Computed values

- Ca2GeSe3 (Immm), electrons: HSE06+SOC highest power factor over relaxation time (300 K) 23 ×10¹⁰ W/(m K² s), highest power factor over relaxation time (600 K) 54 ×10¹⁰ W/(m K² s), highest power factor over relaxation time (900 K) 93 ×10¹⁰ W/(m K² s)
- rhombohedral Mg3Si9B36C (R3m), hole carriers: HSE06+SOC highest power factor over relaxation time (300 K) 12 ×10¹⁰ W/(m K² s), highest power factor over relaxation time (600 K) 22 ×10¹⁰ W/(m K² s), highest power factor over relaxation time (900 K) 33 ×10¹⁰ W/(m K² s)
- hexagonal K3Si(NO3)F6 (P6_3/mmc), hole carriers: HSE06+SOC (remark: The holes are so heavy that they may hop rather than move in bands, which the calculation assumes) highest power factor over relaxation time (300 K) 6.4 ×10¹⁰ W/(m K² s), highest power factor over relaxation time (600 K) 7.3 ×10¹⁰ W/(m K² s), highest power factor over relaxation time (900 K) 6.2 ×10¹⁰ W/(m K² s)
- tetragonal SrGaAlSe4 (P4/nbm), n-type carriers: r2SCAN+SOC highest power factor over relaxation time (with a coefficient of at least 100 microvolt per K, 300 K) 2.6 ×10¹⁰ W/(m K² s), highest power factor over relaxation time (with a coefficient of at least 100 microvolt per K, 600 K) 9.0 ×10¹⁰ W/(m K² s), highest power factor over relaxation time (with a coefficient of at least 100 microvolt per K, 900 K) 26 ×10¹⁰ W/(m K² s)
- orthorhombic Ca3In2P4 (Pnnm), n-type carriers: HSE06+SOC highest power factor over relaxation time (300 K) 9.2 ×10¹⁰ W/(m K² s), highest power factor over relaxation time (600 K) 21 ×10¹⁰ W/(m K² s), highest power factor over relaxation time (900 K) 33 ×10¹⁰ W/(m K² s)
- tetragonal Cu2InBSe4 (I-4), n-type carriers: HSE06+SOC highest power factor over relaxation time (with a coefficient of at least 100 microvolt per K, 300 K) 1.5 ×10¹⁰ W/(m K² s), highest power factor over relaxation time (with a coefficient of at least 100 microvolt per K, 600 K) 4.1 ×10¹⁰ W/(m K² s), highest power factor over relaxation time (with a coefficient of at least 100 microvolt per K, 900 K) 11 ×10¹⁰ W/(m K² s)
- orthorhombic ScVO4 (scandium vanadate) (Cmcm), n-type carriers: HSE06+SOC highest power factor over relaxation time (300 K) 5.8 ×10¹⁰ W/(m K² s), highest power factor over relaxation time (600 K) 18 ×10¹⁰ W/(m K² s), highest power factor over relaxation time (900 K) 28 ×10¹⁰ W/(m K² s)
- tetragonal Al2SiSe (I-42d), n-type carriers: HSE06+SOC highest power factor over relaxation time (300 K) 6.6 ×10¹⁰ W/(m K² s), highest power factor over relaxation time (600 K) 21 ×10¹⁰ W/(m K² s), highest power factor over relaxation time (900 K) 39 ×10¹⁰ W/(m K² s)
- ThGeO4 (I41/a), electrons: r2SCAN+SOC highest power factor over relaxation time (with a coefficient of at least 100 microvolt per K, 300 K) 3.1 ×10¹⁰ W/(m K² s)
- chalcopyrite Ga0.5Al0.5As (I-42d), hole carriers: HSE06+SOC highest power factor over relaxation time (300 K) 9.1 ×10¹⁰ W/(m K² s), highest power factor over relaxation time (600 K) 33 ×10¹⁰ W/(m K² s), highest power factor over relaxation time (900 K) 65 ×10¹⁰ W/(m K² s)
- eitelite Na2Mg(CO3)2, hole carriers: r2SCAN+SOC (remark: The holes are so heavy that they may hop rather than move in bands, which the calculation assumes) highest power factor over relaxation time (300 K) 5.1 ×10¹⁰ W/(m K² s), highest power factor over relaxation time (600 K) 3.7 ×10¹⁰ W/(m K² s), highest power factor over relaxation time (900 K) 2.9 ×10¹⁰ W/(m K² s)
- As2TeSe2 (R-3m), holes: r2SCAN+SOC (remark: The undoped crystal's own electrons and holes change the coefficient by 10 μV/K or more up to 10¹⁹ per cm³ at 600 K and up to 10²⁰ at 900 K, and the second set's often at heavier doping and lower temperature too. Those values, of which some even have their sign reversed, hang on the gap, and on giving electrons and holes the same relaxation time. r2SCAN usually makes a gap too narrow. HSE06 gives these bands a gap of 0.52 eV) highest power factor over relaxation time (300 K) 19 ×10¹⁰ W/(m K² s), highest power factor over relaxation time (600 K) 53 ×10¹⁰ W/(m K² s), highest power factor over relaxation time (900 K) 94 ×10¹⁰ W/(m K² s)